At the vdW-DF-cx level, Mg2AgAu (P4/mmm) shows a density of states N(E) averaged over approximately E_F ± 0.4 eV of 0.288 states/eV per atom. At the MACE-MPA-0+D3(BJ) (machine-learned potential) level, ordered Sn₀.₂₅Ge₀.₅Si₀.₂₅O₂ (#2) shows an enthalpy of formation of -2.10 eV per atom.